Simulation summary

Formula, Symmetry, System, Method, Remark, Result
solid Sc(iPr-guan)3, -, P-1 molecular crystal with 2 formula units in the primitive unit cell, rev-vdW-DF2, "this method missed its lab check on differences between like compounds; melting and decomposition are ignored; this method overstates metal-organics' vapor pressures, on average over tenfold; this functional's sublimation energies depend on the pseudopotentials", vapour pressure at 25 °C expressed as log₁₀(p/Pa) -8.0; vapour pressure at 175 °C expressed as log₁₀(p/Pa) 0.6; vapour pressure at 225 °C expressed as log₁₀(p/Pa) 2.2; vapour pressure at 275 °C expressed as log₁₀(p/Pa) 3.6; solid–vapour equilibrium temperature at 1 Torr 494 K
dissociation of adsorbed CCNH2 into adsorbed CCNH and H on the Ni/Si-terminated NiSi(111) surface, -, -, harmonic transition-state theory on rev-vdW-DF2, this method missed its lab check on barriers, decadic logarithm of the forward rate coefficient in s⁻¹ at 200 °C 3.7; decadic logarithm of the forward rate coefficient in s⁻¹ at 300 °C 5.3; decadic logarithm of the forward rate coefficient in s⁻¹ at 400 °C 6.5; base-10 logarithm of the per-site reverse rate constant in s⁻¹ at 300 °C and unit coverages 0.8
polar orthorhombic (Pca21) HfO2 with Si on 6.25% of the cation sites, -, "(001) film at -3% biaxial strain, one quasi-random Hf30Si2O64 cell, uniform polarization reversal through the tetragonal structure", r2SCAN+rVV10, the tetragonal structure is distorted, transition-state volume per cation 31.90 Å3; computed Eg (at the transition state) 4.69 eV
O vacancy in amorphous In–Ga–Zn–O with a cation ratio In:Ga:Zn of 1:3:6, -, independent structural model 5 with 154 atoms, HISS + transition-state theory with r2SCAN prefactors, a learned potential made the glass; not checked against measurements, "log10 of the defect diffusion coefficient in cm²/s at 100 °C, with the Fermi level at the CBM and trapping at charge 0 -34.4; log10 of the defect diffusion coefficient in cm²/s at 200 °C, with the Fermi level at the CBM and trapping at charge 0 -27.2; log10 of the defect diffusion coefficient in cm²/s at 300 °C, with the Fermi level at the CBM and trapping at charge 0 -22.4; log10 of the defect diffusion coefficient in cm²/s at 400 °C, with the Fermi level at the CBM and trapping at charge 0 -19.0"
an O vacancy near the interface of monoclinic HfO2(001) on amorphous SiO2, -, "1.7 Å into the monoclinic HfO2 from interface 2, at a site bonded to 3 Hf", DFT-HSE06, one site in one model; a metastable level; this method missed its lab check, "Et − Ev (-1/-2), a-SiO2 6.15 eV; thermodynamic transition level (-1/-2), energy below the conduction band minimum of amorphous SiO2 1.32 eV"
pristine iridium (111) substrate, -, "C atom (bonded to H, O and 2 C) of intact adsorbed iPrOH, coverage 0.98 × 10¹⁴ cm⁻²", RPBE ΔSCF on r2SCAN+rVV10 geometries, not checked against measurements, "core-level C 1s binding-energy shift (relative to C bonded to H, O and 2 C in gaseous iPrOH, after adding the adsorbate-free surface's work function) -0.85 eV"
reaction of adsorbed hfac with adsorbed CH3CH2OH to give adsorbed Hhfac and adsorbed CH3CH2O on Ru(0001), -, "Hhfac: hexafluoroacetylacetone (enol), hfac: hexafluoroacetylacetonate", RPBE//rev-vdW-DF2, a lower minimum lies just before the saddle; no saddle was found on the path, E_max(proposed path) − ΣE(separately adsorbed reactants) 0.27 eV
gas-phase dissociative electron attachment e⁻ + HfCp2Br → HfCpBr + Cp⁻, -, -, B2GP-PLYP-D3(BJ)//ωB97X-D3(BJ), not checked against measurements; a ground state's spin is unsure, 0 K thermochemical threshold energy 2.96 eV
monoclinic HfO2, -, "Mo(i) defect, net magnetization 1 μB (q = +1), 0 μB (q = 0)", DFT-HSE06, "the spin is unsure; such barriers missed their lab check, and real ones can be far lower", "classical electron-capture energy barrier from the crossing of the configuration-coordinate curves, initial charge +1 0.09 eV; Marcus barrier height for electron trapping at the defect with charge +1 0.07 eV"
gaseous ZnEt(vinyl)⁺, -, "doublet, cation of: ethyl(vinyl)zinc", ωB97X-D3(BJ), -, ZPE correction 2.821 eV
anatase TiO2 with 4 Ti replaced by Te in a supercell of 8 formula units, -, "single stress-free SQS cell, P1", DD-PBE0 on r2SCAN+rVV10 geometries, not checked against measurements; the anatase cell is partly reconstructed; functionals give different forms of the anatase cell, computed Eg 3.92 eV
bcc Mo Σ9 (114)[1-10] symmetrical tilt grain boundary containing Sn, -, "dopant on Mo site, 4.75 dopant atoms/nm²", r2SCAN + Landauer transport, this method missed its lab check on pure metals' clean boundaries; may not be converged, solute-induced increase in specific grain boundary resistance 0.273 fΩ m²; specific resistance 1.16 fΩ m²; average reflection probability R 58.9 %; G/A (Landauer) 0.5057 ×10¹⁵ S/m²
N_O defect in a-In-Ga-Zn-O with a cation ratio of In:Ga:Zn = 2:1:3, -, "EF = CBM, chemical-potential references ½N2, ½O2", HSE06 (relaxed in HSE06), "a learned potential made the glass; not checked against measurements, and a related check on crystals missed", SD of E_form over sites (charge state +1) 0.48 eV; SD of E_form over sites (charge state 0) 0.20 eV; SD of E_form over sites (charge state -1) 0.32 eV
Rh, Fm-3m, "in biaxial tension in (110), equal strains in the plane, free along its normal", DFT-r2SCAN, "run without spin, though a magnetic state lies lower at the highest stress", change in volume when biaxially strained by 0.8% 1.1 %; change in volume when biaxially strained by 2% 2.9 %; change in volume when biaxially strained by 4% 6.0 %; change in volume when biaxially strained by 6% 9.1 %; change in volume when biaxially strained by 8% 12.4 %
amorphous Ga-Zn oxide (Ga:Zn = 1:5), -, "Ga atom (neighbours O at 1.84, 1.85 and 1.85 Å; nearest metal Zn at 3.13 Å; 1.65 Å from the defect) with the most spin in its sphere at an O vacancy (charge +1; the missing O was bonded to 2 Ga and 1 Zn; nearest metals Ga at 1.6 Å, Ga at 1.9 Å, Zn at 2.2 Å, Zn at 3.0 Å and Zn at 3.4 Å)", LAK on r2SCAN geometries, a learned potential made the glass; the structure isn't a minimum in HSE06; this form is never the stable one in HSE06, s-like net spin within the atom's PAW radius 0.056 electrons; p-orbital spin population in the atom's PAW sphere 0.084 electrons; d-projected spin population within the atomic PAW sphere 0.010 electrons
titanium silicide (TiSi2), Fddd, "structure type C54, axis convention c > a > b, shear plane (001), shear direction [010], other σij = 0", DFT-r2SCAN, -, bond length d of the most stretched Si–Si pair at a shear strain of 0% 2.519 Å; bond length d of the most stretched Si–Si pair at a shear strain of 1.4% 2.527 Å; bond length d of the most stretched Si–Si pair at a shear strain of 3.5% 2.542 Å; bond length d of the most stretched Si–Si pair at a shear strain of 7% 2.569 Å; bond length d of the most stretched Si–Si pair at a shear strain of 10.5% 2.602 Å; bond length d of the most stretched Si–Si pair at a shear strain of 14% 2.640 Å